compound  symmetry  functional  result
Al4Ca3Si6  P-3m1, #164  DFT-r2SCAN  reflectance (450 nm) 48 %; reflectance (550 nm) 43 %; reflectance (633 nm) 42 %; reflectance (650 nm) 42 %
Cu2S  Imm2, #44  DFT-r2SCAN  nearest neighbours (Cu–S) 2.22 Å
URb3F8  I4/mmm, #139  r²SCAN+U  electrons per atom (filled shells, Rb 4p) 6.0; band centre from the valence band top (filled shells, Rb 4p) -8.63 eV; electrons per atom (filled shells, U 6d) 1.3; band centre from the valence band top (filled shells, U 6d) -4.51 eV; electrons per atom (filled shells, U 5f) 2.3; band centre from the valence band top (filled shells, U 5f) -2.25 eV
Zn2Rh4TiGe  P4/mmm, #123  DFT-r2SCAN  reflectance (450 nm) 54 %; reflectance (550 nm) 52 %; reflectance (633 nm) 50 %; reflectance (650 nm) 49 %
SrHgF6  R-3m  DFT-r2SCAN  nearest neighbours (Hg–F) 2.08 Å; nearest neighbours (Sr–F) 2.70 Å
LuPuO4  P4/mmm  r²SCAN+U  magnetisation 0.48 T
IrTiCa2O6  P21/c, #14  DFT-r2SCAN  field gradient Vzz (Ca) -2.01 ×10²¹ V/m²; field gradient's asymmetry (Ca) 0.39; quadrupole coupling size (Ca) 1.99 MHz; highest NQR line (Ca) 0.419 MHz; field gradient Vzz (Ti) -0.69 ×10²¹ V/m²; field gradient's asymmetry (Ti) 0.69
RbPbCuCl5  C2/c  r²SCAN+U+rVV10  mean Bader basin volume (Rb) 29.0 Å³; mean Bader basin volume (Pb) 24.2 Å³; mean Bader basin volume (Cu) 13.9 Å³; mean Bader basin volume (Cl) 34.2 Å³
TlKTeSe4  Cm, #8  r²SCAN+rVV10  electrons per atom (filled shells, K 3p) 6.0; band centre from the valence band top (filled shells, K 3p) -13.69 eV; electrons per atom (filled shells, Tl 6s) 1.9; band centre from the valence band top (filled shells, Tl 6s) -4.67 eV; electrons per atom (filled shells, Tl 6p) 1.0; electrons per atom (filled shells, Te 5s) 1.9
Y2RuSi  P21/m  DFT-r2SCAN  states at the Fermi level per eV per atom of its element (Y 4d) 0.53; states at the Fermi level per eV per atom of its element (Ru 4d) 0.51; states at the Fermi level per eV per atom of its element (Si 3p) 0.37
Li13Cd3  Amm2  DFT-r2SCAN  electrons per atom (filled shells, Cd 4d) 10; band centre from the Fermi level (filled shells, Cd 4d) -8.91 eV
ordered K1.5Na0.5AgSb  Pm, #6  DFT-HSE06  theoretical band gap 1.5 eV
ZnBa3ON2  P4/mmm, #123  GW (G0W0 from r²SCAN)  theoretical band gap 1.4 eV
KGe2N3  Cmc21, #36  DFT-r2SCAN  field gradient Vzz (K) 1.81 ×10²¹ V/m²; field gradient's asymmetry (K) 0.31; quadrupole coupling size (K) 2.63 MHz; highest NQR line (K) 1.34 MHz; field gradient Vzz (Ge) -7.70 ×10²¹ V/m²; field gradient's asymmetry (Ge) 0.26
SnSc4S2  Cmcm, #63  DFT-r2SCAN  theoretical band gap with spin-orbit coupling 0.00 eV
NpEuBa2O6  P-1, #2  r²SCAN+U  nearest neighbours (Np–O) 2.07 Å; nearest neighbours (Eu–O) 2.34 Å; nearest neighbours (Ba–O) 2.65 Å